DFT results

crystal  symmetry  case  theory  remark  spin-up minus spin-down p occupation in the atom's PAW sphere [electrons]
theta-Al2O3  C2/m  Mg on Al's site next to interstitial H, charge -1, spin 1/2, on the Al site with 6 O at a mean 1.93 Å, about C1 symmetry, nucleus: O with 3 Al at 1.77 to 1.87 Å, 2.26 Å from the atom with the most spin  HSE  this charge is never the stable one  0.025
aluminum nitride (AlN)  -  Os_Al center, charge +3, spin 1, about C3v symmetry, nucleus: N with 4 Al at 1.86 to 1.91 Å, 3.7 Å from the atom with the most spin, mean of 6 alike  HSE  -  0.006
ferroelectric orthorhombic HfO₂  -  F_O-Al_Hf associate, charge +1, spin 1/2, on the O site with 3 Hf at a mean 2.10 Å, about C1 symmetry, nucleus: O with 1 Al at 1.89 Å and 2 Hf at 2.30 to 2.55 Å, with the most spin  HSE  a lower, rearranged state exists; the electron may be partly the host's own  0.564
HfZrO4  Pc  Al on Zr's site next to F on O's site, polar orthorhombic phase, Hf and Zr in alternate (001) planes, charge +1, spin 1/2, on the O site with 2 Hf and 1 Zr at a mean 2.11 Å, about C1 symmetry, nucleus: O with 2 Zr at 2.00 to 2.25 Å and 1 Hf at 2.13 Å, 2.78 Å from the atom with the most spin  HSE  a lower, rearranged state exists  0.028